{"compound": "Mn₃Ta₂O₈", "space_group": "I4₁/a", "method": "HSEsol", "ΔEf [eV per atom]": -2.57}
{"compound": "francisite (BiCu₃O₂(SeO₃)₂Cl)", "method": "RPBE", "ΔEf [eV per atom]": -0.67}
{"compound": "rock-salt TaC", "method": "optB86b-vdW", "ΔEf [eV per atom]": -0.68, "experiment": "formation enthalpy -35 kcal/mol (298 K)"}
{"compound": "zinc-blende MnS", "method": "revPBE", "ΔEf [eV per atom]": -0.68, "experiment": "formation enthalpy -47.6 kcal/mol (β, sphalerite, 298 K)"}
{"compound": "B3 AlSb", "method": "PET-MAD (a learned potential that was trained on r2SCAN), at its own relaxed structure and not DFT's", "ΔEf [eV per atom]": -0.26, "experiment": "formation enthalpy -50.2 kJ/mol (cubic, 298 K)"}
{"compound": "CuAl2-type FeGe₂", "method": "LDA", "ΔEf [eV per atom]": -0.13}
{"compound": "Ba2V2Te2O11", "space_group": "P21/m", "method": "MS2", "ΔEf [eV per atom]": -2.25}
{"compound": "BaB6", "space_group": "Pm-3m", "method": "LAK", "ΔEf [eV per atom]": -0.48, "experiment": "formation enthalpy -0.493 eV/atom (298 K)"}